Ba2MnReO6 in Fm-3m was studied in DFT (PBE), where its crystallographic density D_x equals 7.33 g cm⁻³, its energy above the lowest-energy combination of other phases equals 36 meV atom⁻¹, its atomization energy per atom equals 5.62 eV/atom and its total density of states (TDOS) at E_F equals 0.33 per eV per atom.